Computed values

| formula | system | method | remark | result |
|---|---|---|---|---|
| CdMe2 adsorbed on hydroxylated α-Al2O3(0001), with 15.3 bridging OH per nm² | adsorbed as the whole molecule, 0.73 per square nanometre | r2SCAN+rVV10 | - | adsorption-induced deformation energy of the surface 0.14 eV; adsorbate deformation energy 0.28 eV; adsorbate-surface interaction energy relative to the deformed fragments -1.21 eV; dispersion component of the adsorption energy from the nonlocal correlation functional -0.33 eV |
| Si₂Cl₆ on 1 ML H-capped Si(110) (one H atop each top Si) | adsorbed as the whole molecule, 0.80 per square nanometre | r2SCAN+rVV10 | - | adsorption-induced deformation energy of the surface 0.01 eV; adsorbate deformation energy 0.07 eV; adsorbate-surface interaction energy relative to the deformed fragments -0.44 eV; dispersion component of the adsorption energy from the nonlocal correlation functional -0.34 eV |
| bis(bis(trimethylsilyl)amido)germanium adsorbed on bare Cu(111) | coverage 0.67 per nm², intact | r2SCAN+rVV10 | - | adsorption-induced deformation energy of the surface 0.06 eV; adsorbate deformation energy 0.96 eV; adsorbate-surface interaction energy relative to the deformed fragments -3.14 eV; dispersion component of the adsorption energy from the nonlocal correlation functional -1.42 eV |
| atomic O adsorbed on graphite(0001) | coverage of 0.77 × 10¹⁴ cm⁻² | r2SCAN+rVV10 | - | adsorption-induced deformation energy of the surface 0.85 eV; adsorbate-surface interaction energy relative to the deformed fragments -2.59 eV; dispersion component of the adsorption energy from the nonlocal correlation functional -0.07 eV; adsorption-induced change in zero-point energy 0.10 eV; highest-frequency harmonic mode of the adsorbate 767 1/cm |
| 2,2,6,6-tetramethyl-3,5-heptanedione (enol) adsorbed on bare TiN(100) | adsorbed as the whole molecule, 0.56 per square nanometre | r2SCAN+rVV10 | - | adsorption-induced deformation energy of the surface 1.00 eV; adsorbate deformation energy 2.99 eV; adsorbate-surface interaction energy relative to the deformed fragments -6.36 eV; dispersion component of the adsorption energy from the nonlocal correlation functional -0.97 eV |
| HCl on hydroxylated monoclinic HfO₂(001) with 7.6 bridging OH per nm² | adsorbed as the whole molecule, 0.95 per square nanometre | r2SCAN+rVV10 | at best metastable, as a reacted form is lower in r2SCAN+rVV10 | adsorption-induced deformation energy of the surface 0.10 eV; adsorbate deformation energy 0.05 eV; adsorbate-surface interaction energy relative to the deformed fragments -0.55 eV; dispersion component of the adsorption energy from the nonlocal correlation functional -0.15 eV; adsorption-induced change in zero-point energy 0.06 eV; highest-frequency harmonic mode of the adsorbate 2170 1/cm |
| SiH3(NMe2) adsorbed on Ir(111), with a quarter layer of O in fcc hollows (2×2) | coverage 0.98 per nm², intact | r2SCAN+rVV10 | at best metastable, as a reacted form is lower in r2SCAN+rVV10 | adsorption-induced deformation energy of the surface 0.26 eV; adsorbate deformation energy 0.36 eV; adsorbate-surface interaction energy relative to the deformed fragments -2.05 eV; dispersion component of the adsorption energy from the nonlocal correlation functional -0.62 eV |
| SiH(NMe2)3 adsorbed on amorphous InGaZnO4 with 6.9 OH per nm² | adsorbed as the whole molecule, 0.86 per square nanometre | r2SCAN+rVV10 | one small patch, and a learned potential made the glass; the surface is metastable, as it has a lower form; at best metastable, as a reacted form is lower in r2SCAN+rVV10 | adsorption-induced deformation energy of the surface 1.18 eV; adsorbate deformation energy 1.60 eV; adsorbate-surface interaction energy relative to the deformed fragments -4.00 eV; dispersion component of the adsorption energy from the nonlocal correlation functional -0.75 eV |
| CF₂ adsorbate on dimerized Si₀.₅Ge₀.₅(100), 2×1 reconstruction, every dimer atom carrying exactly one H | adsorbed as the whole molecule, 0.82 per square nanometre | r2SCAN+rVV10 | one random arrangement of the alloy; at best metastable, as a reacted form is lower in r2SCAN+rVV10 | adsorption-induced deformation energy of the surface 0.01 eV; adsorbate deformation energy 0.00 eV; adsorbate-surface interaction energy relative to the deformed fragments -0.23 eV; dispersion component of the adsorption energy from the nonlocal correlation functional -0.12 eV; adsorption-induced change in zero-point energy 0.03 eV; highest-frequency harmonic mode of the adsorbate 1197 1/cm |
| atomic F adsorbed on α-cristobalite SiO2(101) with 4.9 Si-CH3 per nm² | coverage of 0.61 × 10¹⁴ cm⁻² | r2SCAN+rVV10 | at best metastable, as a reacted form is lower in r2SCAN+rVV10; a bond of the surface opens | adsorption-induced deformation energy of the surface 6.56 eV; adsorbate-surface interaction energy relative to the deformed fragments -7.38 eV; dispersion component of the adsorption energy from the nonlocal correlation functional -0.04 eV; adsorption-induced change in zero-point energy 0.07 eV; highest-frequency harmonic mode of the adsorbate 873 1/cm |
| EtOH adsorbed on bare MgO(100) | adsorbed as the whole molecule, 0.71 per square nanometre | r2SCAN+rVV10 | - | adsorption-induced deformation energy of the surface 0.10 eV; adsorbate deformation energy 0.04 eV; adsorbate-surface interaction energy relative to the deformed fragments -0.93 eV; dispersion component of the adsorption energy from the nonlocal correlation functional -0.20 eV |
| H₂O₂ adsorbed on H-terminated 4H-SiC(0001), with one H on each top Si atom | adsorbed as the whole molecule, 1.02 per square nanometre | r2SCAN+rVV10 | at best metastable, as a reacted form is lower in r2SCAN+rVV10 | adsorption-induced deformation energy of the surface 0.00 eV; adsorbate deformation energy 0.00 eV; adsorbate-surface interaction energy relative to the deformed fragments -0.17 eV; dispersion component of the adsorption energy from the nonlocal correlation functional -0.10 eV; adsorption-induced change in zero-point energy 0.02 eV; highest-frequency harmonic mode of the adsorbate 3748 1/cm |
| Cl(ads) on H-precovered Ru(0001) (fcc-site H, θ_H = 1 ML) | coverage of 0.99 × 10¹⁴ cm⁻² | r2SCAN+rVV10 | - | adsorption-induced deformation energy of the surface 1.04 eV; adsorbate-surface interaction energy relative to the deformed fragments -3.51 eV; dispersion component of the adsorption energy from the nonlocal correlation functional -0.21 eV; adsorption-induced change in zero-point energy 0.03 eV; highest-frequency harmonic mode of the adsorbate 244 1/cm |
| CH2F2 adsorbed on hydroxylated monoclinic ZrO2(-111), with 4.5 bridging OH per nm² | coverage 0.75 per nm², intact | r2SCAN+rVV10 | - | adsorption-induced deformation energy of the surface 0.04 eV; adsorbate deformation energy 0.02 eV; adsorbate-surface interaction energy relative to the deformed fragments -0.73 eV; dispersion component of the adsorption energy from the nonlocal correlation functional -0.22 eV; adsorption-induced change in zero-point energy 0.04 eV; highest-frequency harmonic mode of the adsorbate 3182 1/cm |
| 2,2,6,6-tetramethyl-3,5-heptanedione (enol) adsorbed on bare Cu2O(111) | adsorbed as the whole molecule, 0.81 per square nanometre | r2SCAN+rVV10 | at best metastable, as a reacted form is lower in r2SCAN+rVV10 | adsorption-induced deformation energy of the surface 0.44 eV; adsorbate deformation energy 0.12 eV; adsorbate-surface interaction energy relative to the deformed fragments -2.14 eV; dispersion component of the adsorption energy from the nonlocal correlation functional -0.76 eV |
| HBr on rutile-phase SnO₂(110) bearing 4.7 singly coordinated OH and 4.7 bridging OH per nm² | adsorbed as the whole molecule, 0.78 per square nanometre | r2SCAN+rVV10 | at best metastable, as a reacted form is lower in r2SCAN+rVV10 | adsorption-induced deformation energy of the surface 0.04 eV; adsorbate deformation energy 0.01 eV; adsorbate-surface interaction energy relative to the deformed fragments -0.36 eV; dispersion component of the adsorption energy from the nonlocal correlation functional -0.14 eV; adsorption-induced change in zero-point energy 0.04 eV; highest-frequency harmonic mode of the adsorbate 2325 1/cm |